formula & symmetry & system & experiment & theory & remark & result \\
\hline
Ni4SiGe3 & Pm & +2% biaxial strain in the (001) plane, other dimensions held & - & PBEsol & - & D(E) averaged from about 0.2 eV below to about 0.2 eV above E$_{F}$ 0.296 states/eV per atom; strain-induced change in total energy 11.38 meV per atom; mean in-plane normal stress in the tension-positive convention 6.887 GPa \\
PdNiSi$_{2}$ & Pmc2$_{1}$, No. 26 & - & - & PBEsol & - & D(E) averaged from about 0.2 eV below to about 0.2 eV above E$_{F}$ 0.275 states/eV per atom \\
rock-salt TiN & Fm$\bar{3}$m, No. 225 & ε$_{biax}$ = +3.6% in the (001) plane & - & PBE & - & D(E) averaged from about 0.2 eV below to about 0.2 eV above E$_{F}$ 0.465 states/eV per atom; average v$_{F}$ 6.528 10⁵ m/s; strain-induced change in total energy 42.02 meV per atom; mean in-plane normal stress in the tension-positive convention 18.22 GPa \\
Cu$_{2}$Te & Cmcm, No. 63 & - & - & revPBE & - & D(E) averaged from about 0.2 eV below to about 0.2 eV above E$_{F}$ 0.107 states/eV per atom \\
Fe$_{4}$S$_{3}$Te & P4mm, No. 99 & - & - & LDA & - & D(E) averaged from about 0.2 eV below to about 0.2 eV above E$_{F}$ 0.646 states/eV per atom; max. atomic spin moment m$_{s}$ 0.001 Bohr magnetons \\
TiNbN2 & P4/mmm & -1.6% uniaxial strain along [001] & - & PBEsol & doubtful: the k-mesh, or the interpolation on it, may be too coarse & D(E) averaged from about 0.2 eV below to about 0.2 eV above E$_{F}$ 0.449 states/eV per atom; average v$_{F}$ 7.849 10⁵ m/s \\
Ni & Fm-3m & +0.75% biaxial strain in the (001) plane & unstrained Ni (fcc, Fm-3m): ordered moment 0.6 μB (for Ni, 0 K, neutron diffraction) & r2SCAN & - & D(E) averaged from about 0.2 eV below to about 0.2 eV above E$_{F}$ 1.328 states/eV per atom; average v$_{F}$ 3.320 10⁵ m/s; spin polarisation of the electronic states near the Fermi level -78.00 %; max. atomic spin moment m$_{s}$ 0.742 Bohr magnetons \\
GeTi$_{3}$C$_{3}$Sn & P3m1, No. 156 & - & - & rVV10 & - & D(E) averaged from about 0.2 eV below to about 0.2 eV above E$_{F}$ 0.575 states/eV per atom \\
ThAu$_{2}$Ge$_{2}$ & P4/nmm, No. 129 & - & - & optB86b-vdW & doubtful & D(E) averaged from about 0.2 eV below to about 0.2 eV above E$_{F}$ 0.340 states/eV per atom \\
KNa$_{3}$Ga$_{6}$ & I4mm, No. 107 & +3% biaxial strain in (001), no Poisson relaxation & - & PBEsol & doubtful: the k-mesh, or the interpolation on it, may be too coarse & D(E) averaged from about 0.2 eV below to about 0.2 eV above E$_{F}$ 0.067 states/eV per atom \\
SnGe & P6$_{3}$/mmc, No. 194 & - & - & PBEsol & - & D(E) averaged from about 0.2 eV below to about 0.2 eV above E$_{F}$ 0.524 states/eV per atom \\
Si$_{5}$C & I$\bar{4}$m2, No. 119 & +2% axial strain along [001] at fixed cross-section & - & LDA & - & D(E) averaged from about 0.2 eV below to about 0.2 eV above E$_{F}$ 0.057 states/eV per atom \\
Ti$_{2}$CN & Pmmn, No. 59 & - & - & PBEsol & - & D(E) averaged from about 0.2 eV below to about 0.2 eV above E$_{F}$ 0.284 states/eV per atom \\
hcp Sn & - & - & - & PBE & - & D(E) averaged from about 0.2 eV below to about 0.2 eV above E$_{F}$ 0.531 states/eV per atom; average v$_{F}$ 12.28 10⁵ m/s; ħω_p (directional average) 9.947 eV; ħω_p,ab 9.854 eV; Drude plasma energy ħω_p along the c axis 10.13 eV; mean ρ$_{0}$ × λ over crystal directions 7.046 10⁻¹⁶ Ω m² \\
WTiSSe$_{3}$ & P3m1, No. 156 & -4.5% biaxial strain in (0001), no Poisson relaxation & - & r2SCAN+rVV10 & - & D(E) averaged from about 0.2 eV below to about 0.2 eV above E$_{F}$ 0.235 states/eV per atom \\
TiSi & Cmmm, No. 65 & -0.8% uniaxial strain parallel to [001] & - & LDA (VWN) & - & D(E) averaged from about 0.2 eV below to about 0.2 eV above E$_{F}$ 0.609 states/eV per atom \\
GdCoAgB2 & I-4m2 & at 16 GPa & - & rSCAN & - & D(E) averaged from about 0.2 eV below to about 0.2 eV above E$_{F}$ 0.536 states/eV per atom; spin polarisation of the electronic states near the Fermi level 4.19 %; max. atomic spin moment m$_{s}$ 6.816 Bohr magnetons \\
CrMn$_{2}$ScN & P4/mmm, No. 123 & - & - & LDA & - & D(E) averaged from about 0.2 eV below to about 0.2 eV above E$_{F}$ 1.066 states/eV per atom; spin polarisation of the electronic states near the Fermi level -3.35 %; max. atomic spin moment m$_{s}$ 0.984 Bohr magnetons \\
TiMoN & I41md & - & - & SCAN & - & D(E) averaged from about 0.2 eV below to about 0.2 eV above E$_{F}$ 0.769 states/eV per atom \\
A15 Nb$_{3}$Ge & Pm$\bar{3}$n, No. 223 & ε$_{biax}$ = -2% in the (110) plane & - & RPBE & - & D(E) averaged from about 0.2 eV below to about 0.2 eV above E$_{F}$ 1.272 states/eV per atom \\
PtCoGeSi & P2$_{1}$, No. 4 & - & - & PBEsol & - & D(E) averaged from about 0.2 eV below to about 0.2 eV above E$_{F}$ 0.539 states/eV per atom \\
RuPt2 & Immm & - & - & r2SCAN & - & D(E) averaged from about 0.2 eV below to about 0.2 eV above E$_{F}$ 1.532 states/eV per atom; average v$_{F}$ 3.462 10⁵ m/s \\
Ge$_{5}$C$_{3}$ & Cm, No. 8 & ε$_{biax}$ = +1.5% in the (001) plane & - & GFN1-xTB (tight binding) & - & D(E) averaged from about 0.2 eV below to about 0.2 eV above E$_{F}$ 0.144 states/eV per atom; strain-induced change in total energy 2.483 meV per atom; mean in-plane normal stress in the tension-positive convention 1.854 GPa \\
Hf2CoNi2Si4 & Imm2 & - & - & r2SCAN & - & D(E) averaged from about 0.2 eV below to about 0.2 eV above E$_{F}$ 0.621 states/eV per atom \\